Σ3 (111)[1-10] symmetric tilt CSL boundary in CsCl-type IrAl with Al substituted by Sn, substituting on the most compressed Al site, one solute atom per 0.62 nm²; r2SCAN meta-GGA (remark: not checked against measurements); impurity segregation energy with respect to a substitutional lattice site in bulk IrAl (negative if bound) -1.74 eV